DFT results

α-cristobalite SiO2(101) slab with single (Q3) silanols at a coverage of 4.9 nm⁻², surface O atom (bonded to Si, and to Sn of the adsorbate; 0.4 Å below the adsorbate-free surface's top heavy atom) beside the adsorbed product of the step O-Sn(NMe2)3* + H → O-Sn(NMe2)2* + HNMe2 (earlier: Sn(NMe2)4 binds at O-H and loses NMe2 as HNMe2), adsorbed at an areal density of 0.61/nm² | r2SCAN+rVV10 (remark: the product may have lower forms) | bonded O–Si distance 1.59 Å | distance from surface O to the bonded Sn atom of the adsorbate 2.00 Å